We ran harmonic transition-state theory on optB88-vdW//rev-vdW-DF2 on the reaction IrCp(CO)* → Ir(Cp)* + CO* on Ir(211) (remark: the same calculation in rev-vdW-DF2 missed its lab check on barriers; an adsorbate's ring lies on the surface, and has nearly left its metal) and found that its decadic logarithm of the forward rate coefficient in s⁻¹ at 200 °C is 7.2, its decadic logarithm of the forward rate coefficient in s⁻¹ at 300 °C is 8.3 and its decadic logarithm of the forward rate coefficient in s⁻¹ at 400 °C is 9.0.
We ran harmonic transition-state theory on r2SCAN+rVV10//rev-vdW-DF2 on the reaction AlCpI2* → AlCpI* + I* on Al/Rh-terminated RhAl(110) (remark: the same calculation in rev-vdW-DF2 missed its lab check on barriers; an adsorbate's ring lies on the surface, and has nearly left its metal) and found that its decadic logarithm of the forward rate coefficient in s⁻¹ at 200 °C is 10.3, its decadic logarithm of the forward rate coefficient in s⁻¹ at 300 °C is 10.7, its decadic logarithm of the forward rate coefficient in s⁻¹ at 400 °C is 11.0 and its common logarithm of the rate constant of the back reaction in s⁻¹ per site, at 300 °C and unit coverages is 5.6.
When the reaction MoH2Cp2* → MoH2(Cp)* + (Cp)* on Mo(110) precovered with 11.4 NH per nm² (periodic surface cell of 1.75 square nanometres) is calculated with harmonic transition-state theory on optB88-vdW//rev-vdW-DF2 (remark: the same calculation in rev-vdW-DF2 missed its lab check on clean surfaces' barriers; it may split as it lands; may be too fast, as any rise to the separated fragments isn't counted), the decadic logarithm of the forward rate coefficient in s⁻¹ at 200 °C is -7.2, the decadic logarithm of the forward rate coefficient in s⁻¹ at 300 °C is -3.8 and the decadic logarithm of the forward rate coefficient in s⁻¹ at 400 °C is -1.3.
When bond cleavage in Mo(NH<sub>2</sub>)(PF<sub>3</sub>)* yielding Mo(NH)(PF<sub>3</sub>)* and H* on the Mo/N-terminated (001) facet of β-phase Mo<sub>2</sub>N is calculated with harmonic transition-state theory on r2SCAN+rVV10//rev-vdW-DF2 (remark: the same calculation in rev-vdW-DF2 missed its lab check on barriers), the decadic logarithm of the forward rate coefficient in s⁻¹ at 200 °C is 1.5, the decadic logarithm of the forward rate coefficient in s⁻¹ at 300 °C is 3.4 and the decadic logarithm of the forward rate coefficient in s⁻¹ at 400 °C is 4.7.
When the reaction Ni(CH2CHCH2)(Cp)* → Ni(cyclo[CCHCHCHCH])(CH2CHCH2)* + H* on Ni/Si-terminated NiSi(111) precovered with 1.7 CH2CHCH2 per nm² (1.16 nm² cell) is calculated with harmonic transition-state theory on RPBE//rev-vdW-DF2 (remark: the barrier may be far too high, as the path may not begin at the reactant's lowest pose; may be too fast, as any rise to the separated fragments isn't counted), the decadic logarithm of the forward rate coefficient in s⁻¹ at 200 °C is 3.0, the decadic logarithm of the forward rate coefficient in s⁻¹ at 300 °C is 4.7, the decadic logarithm of the forward rate coefficient in s⁻¹ at 400 °C is 5.9 and the log10(s<sub>r</sub>) at 300 °C, with s<sub>r</sub> the reactive sticking coefficient without blocking by the layer is -11.2.
We ran harmonic transition-state theory on rev-vdW-DF2 on the reaction Rh(Me-amd)(CO)2* → Rh(CH3NC(CH3)NCH2)(CO)2* + H* on Rh(111) precovered with 1.9 Me-amd per nm² (1.57 nm² cell, Me-amd: N,N'-dimethylacetamidinate) (remark: this method missed its lab check on clean surfaces' barriers; may be too fast, as any rise to the separated fragments isn't counted) and found that its decadic logarithm of the forward rate coefficient in s⁻¹ at 200 °C is 4.3, its decadic logarithm of the forward rate coefficient in s⁻¹ at 300 °C is 5.5, its decadic logarithm of the forward rate coefficient in s⁻¹ at 400 °C is 6.3 and its log10(s<sub>r</sub>) at 300 °C, with s<sub>r</sub> the reactive sticking coefficient without blocking by the layer is 0.0.
We ran harmonic transition-state theory on r2SCAN+rVV10//rev-vdW-DF2 on the TaF<sub>4</sub>–F bond-breaking step TaF<sub>5</sub>* → TaF<sub>4</sub>* + F* on Si-terminated TaSi<sub>2</sub>(10-12) with 3.9 N(CH<sub>3</sub>)<sub>2</sub> nm⁻² preadsorbed (periodic surface cell of 1.53 square nanometres) (remark: the same calculation in rev-vdW-DF2 missed its lab check on clean surfaces' barriers; the layer rearranges into a higher form than its reference, and a lower one may exist; may be too fast, as any rise to the separated fragments isn't counted) and found that its decadic logarithm of the forward rate coefficient in s⁻¹ at 200 °C is 2.7, its decadic logarithm of the forward rate coefficient in s⁻¹ at 300 °C is 4.0, its decadic logarithm of the forward rate coefficient in s⁻¹ at 400 °C is 5.0 and its log10(s<sub>r</sub>) at 300 °C, with s<sub>r</sub> the reactive sticking coefficient without blocking by the layer is -8.7.
We ran harmonic transition-state theory on r2SCAN+rVV10//rev-vdW-DF2 on the SiH<sub>4</sub>* → SiH<sub>3</sub>* + H* step on ruthenium(0001) carrying 3.1 preadsorbed N,N'-dimethylacetamidinate (Me-amd) ligands per nm² (1.59 nm² cell, Me-amd: N,N'-dimethylacetamidinate) (remark: the same calculation in rev-vdW-DF2 missed its lab check on clean surfaces' barriers; an adsorbed state may be short-lived; it may split as it lands) and found that its decadic logarithm of the forward rate coefficient in s⁻¹ at 200 °C is 12.9, its decadic logarithm of the forward rate coefficient in s⁻¹ at 300 °C is 12.9 and its decadic logarithm of the forward rate coefficient in s⁻¹ at 400 °C is 12.9.
When the reaction Ru(Me-amd)(CO)* → Ru(Me-amd)* + CO* on Al/Ru-terminated RuAl(110) (Me-amd: N,N'-dimethylacetamidinate) is calculated with harmonic transition-state theory on r2SCAN+rVV10//rev-vdW-DF2 (remark: the same calculation in rev-vdW-DF2 missed its lab check on barriers; the slab's lower magnetic state isn't used), the decadic logarithm of the forward rate coefficient in s⁻¹ at 200 °C is 7.8, the decadic logarithm of the forward rate coefficient in s⁻¹ at 300 °C is 8.8, the decadic logarithm of the forward rate coefficient in s⁻¹ at 400 °C is 9.5 and the common logarithm of the rate constant of the back reaction in s⁻¹ per site, at 300 °C and unit coverages is 5.6.
We ran harmonic transition-state theory on optB88-vdW//rev-vdW-DF2 on the reaction C<sub>2</sub>H<sub>5</sub>* → CH<sub>3</sub>* + CH<sub>2</sub>* on Si/Ti-terminated C54-TiSi<sub>2</sub>(131) (axes a < b < c) (remark: the same calculation in rev-vdW-DF2 missed its lab check on barriers) and found that its decadic logarithm of the forward rate coefficient in s⁻¹ at 200 °C is 2.9, its decadic logarithm of the forward rate coefficient in s⁻¹ at 300 °C is 4.8, its decadic logarithm of the forward rate coefficient in s⁻¹ at 400 °C is 6.2 and its common logarithm of the rate constant of the back reaction in s⁻¹ per site, at 300 °C and unit coverages is 2.6.
We ran harmonic transition-state theory on r2SCAN+rVV10//rev-vdW-DF2 on Si<sub>2</sub>H<sub>6</sub>* ⟶ SiH<sub>3</sub>SiH<sub>2</sub>* + H* on a 4.0 nm⁻² Cp-precovered, Si-terminated CoSi<sub>2</sub>(111) surface (periodic surface cell of 1.49 square nanometres) (remark: the same calculation in rev-vdW-DF2 missed its lab check on clean surfaces' barriers; the layer has a lower arrangement that the search missed) and found that its decadic logarithm of the forward rate coefficient in s⁻¹ at 200 °C is 1.7, its decadic logarithm of the forward rate coefficient in s⁻¹ at 300 °C is 3.4, its decadic logarithm of the forward rate coefficient in s⁻¹ at 400 °C is 4.7 and its log10(s<sub>r</sub>) at 300 °C, with s<sub>r</sub> the reactive sticking coefficient without blocking by the layer is -8.5.
We ran harmonic transition-state theory on RPBE//rev-vdW-DF2 on loss of one I atom from adsorbed SiClI<sub>3</sub> to the surface, forming SiClI<sub>2</sub>* and I*, on Si-terminated Mo<sub>5</sub>Si<sub>3</sub>(110) and found that its decadic logarithm of the forward rate coefficient in s⁻¹ at 200 °C is 1.0, its decadic logarithm of the forward rate coefficient in s⁻¹ at 300 °C is 3.1, its decadic logarithm of the forward rate coefficient in s⁻¹ at 400 °C is 4.6, its common logarithm of the rate constant of the back reaction in s⁻¹ per site, at 300 °C and unit coverages is -0.1 and its log10 γ at 300 °C, γ = reaction probability per gas-surface collision is -9.5.
When the reaction Si3H8* → SiH3SiH2SiH2* + H* on Si-terminated NiSi2(111) precovered with 15.6 Si per nm² (1.15 nm² cell) is calculated with harmonic transition-state theory on RPBE//rev-vdW-DF2 (remark: the reactant is unbound in this method, so this means little), the decadic logarithm of the forward rate coefficient in s⁻¹ at 200 °C is 3.0, the decadic logarithm of the forward rate coefficient in s⁻¹ at 300 °C is 4.5 and the decadic logarithm of the forward rate coefficient in s⁻¹ at 400 °C is 5.6.
We ran harmonic transition-state theory on RPBE//rev-vdW-DF2 on the bond-breaking step that turns adsorbed CH<sub>3</sub>O into adsorbed CH<sub>3</sub> plus oxygen adatom on Hf/N-terminated HfN(100) and found that its decadic logarithm of the forward rate coefficient in s⁻¹ at 200 °C is -9.4, its decadic logarithm of the forward rate coefficient in s⁻¹ at 300 °C is -5.6, its decadic logarithm of the forward rate coefficient in s⁻¹ at 400 °C is -3.0 and its common logarithm of the rate constant of the back reaction in s⁻¹ per site, at 300 °C and unit coverages is -12.7.
We ran harmonic transition-state theory on RPBE//rev-vdW-DF2 on the reaction Al(CH3CH(CH2)CH3)3Cl* + Cu* → Al(CH3CH(CH2)CH3)2Cl* + Cu(CH3CH(CH2)CH3)* on Al/Cu-terminated η2-CuAl(001) (axes b < c < a) (remark: only an estimate, as no saddle converged) and found that its log10 of the forward rate coefficient in s⁻¹ per surface site at 200 °C, for unit coverages of the reactants is 8.7, its log10 of the forward rate coefficient in s⁻¹ per surface site at 300 °C, for unit coverages of the reactants is 9.5, its log10 of the forward rate coefficient in s⁻¹ per surface site at 400 °C, for unit coverages of the reactants is 10.1 and its common logarithm of the rate constant of the back reaction in s⁻¹ per site, at 300 °C and unit coverages is 3.3.
When CCHCHCCHC* decomposition to CHCHCCHC* + C* on Mo/Si-terminated MoSi<sub>2</sub> (110) of the tetragonal polymorph is calculated with harmonic transition-state theory on RPBE//rev-vdW-DF2 (remark: the barrier may be too low, as DFT didn't follow the whole path), the decadic logarithm of the forward rate coefficient in s⁻¹ at 200 °C is -3.4, the decadic logarithm of the forward rate coefficient in s⁻¹ at 300 °C is -0.5, the decadic logarithm of the forward rate coefficient in s⁻¹ at 400 °C is 1.5 and the common logarithm of the rate constant of the back reaction in s⁻¹ per site, at 300 °C and unit coverages is 4.2.